DFT results

| Crystal | Space group | Theory | Remark | Fermi surface area summed over both spins [Å⁻²] | Mean Fermi velocity [×10⁵ m/s] | Density of states at the Fermi level [states/(eV atom)] |
|---|---|---|---|---|---|---|
| NbRh | P2/m | TASK | not checked against measurements; the lattice has imaginary phonons at 295 K in one or more functionals | 39.4 | 5.08 | 0.889 |
| L10 TiGa | P4/mmm | HSE06 hybrid DFT | not checked against measurements | 30.1 | 6.42 | 0.465 |
| LaRh3Si2 | P6/mmm | RPBE | not checked against measurements; the lattice has imaginary phonons at 295 K in one or more functionals | 17.1 | 7.65 | 0.258 |
| L12 scandium trialuminide | - | RPBE | not checked against measurements | 22.9 | 8.72 | 0.328 |
| CsCl-type ScAl | - | r²SCAN+SOC | not checked against measurements | 15.6 | 5.40 | 0.357 |
| tetragonal pentatungsten trisilicide | - | HSE06 hybrid DFT | not checked against measurements | 18.2 | 4.99 | 0.360 |
| TiN (titanium nitride) | - | GGA-PBEsol | not checked against measurements | 51.4 | 7.62 | 0.400 |
| half-Heusler MgNiBi | F-43m | TASK | not checked against measurements | 27.4 | 7.47 | 0.470 |
| YCu2Si2 | I4/mmm | r²SCAN+SOC | not checked against measurements | 19.1 | 8.34 | 0.234 |
| CaCu5-type SrCu5 | - | GGA-PBEsol | not checked against measurements | 30.1 | 6.93 | 0.535 |
| ZrCo2Si2 | I4/mmm | LAK | not checked against measurements | 22.9 | 5.23 | 0.390 |
| CrB-type HfAl | Cmcm | r²SCAN+SOC | not checked against measurements | 24.0 | 5.90 | 0.514 |
| CaRh2Ge2 | I4/mmm | r2SCAN meta-GGA | not checked against measurements | 16.6 | 7.16 | 0.272 |
| Pd2Be | I4/mmm | r2SCAN meta-GGA | not checked against measurements | 33.6 | 9.49 | 0.294 |
| δ-Pd2Al3 | - | r2SCAN meta-GGA | not checked against measurements | 21.0 | 10.4 | 0.219 |
| NiAs-type rhodium monotelluride | - | LAK | not checked against measurements | 28.9 | 6.82 | 0.599 |
| HfNi2Si2 | I4/mmm | GGA-PBEsol | not checked against measurements | 31.8 | 5.71 | 0.492 |
| rock-salt tantalum carbide | - | r2SCAN meta-GGA | not checked against measurements | 43.7 | 10.2 | 0.299 |
| breithauptite (nickel antimonide) | - | TASK | not checked against measurements | 30.4 | 8.92 | 0.394 |
| IrO2 | P42/mnm | LAK | not checked against measurements | 25.5 | 3.69 | 0.474 |
| Pt2CuIn | P4/mmm | HSE06 hybrid DFT | not checked against measurements | 22.4 | 10.4 | 0.226 |
| Nb2B3 | Cmcm | r2SCAN meta-GGA | not checked against measurements | 28.3 | 7.07 | 0.271 |
| SrCu2Ga | R-3m | r²SCAN+SOC | not checked against measurements | 24.8 | 8.62 | 0.472 |
| AuCd-type MoPt | - | r²SCAN (VASP) | not checked against measurements | 30.6 | 5.41 | 0.675 |
| Rh (rhodium) | - | r²SCAN (VASP) | not checked against measurements | 93.9 | 6.94 | 1.22 |
| Li2AuGa | F-43m | HSE06 hybrid DFT | not checked against measurements | 34.4 | 12.5 | 0.258 |
| cubic titanium carbide | - | LAK | not checked against measurements | 13.3 | 7.36 | 0.117 |
| ZrP | Fm-3m | GGA-PBEsol | not checked against measurements | 32.4 | 8.39 | 0.455 |
| Ni3Si | Pm-3m | RPBE | not checked against measurements | 11.1 | 1.70 | 0.585 |
| fluorite-type platinum dialuminide | - | r2SCAN meta-GGA | not checked against measurements | 37.4 | 11.2 | 0.378 |
| Y2Rh3Ge | R-3m | r²SCAN+SOC | not checked against measurements | 22.5 | 5.17 | 0.531 |
| CuAu-type NbIr | - | r2SCAN meta-GGA | not checked against measurements; the lattice has imaginary phonons at 295 K in one or more functionals | 51.9 | 7.51 | 0.751 |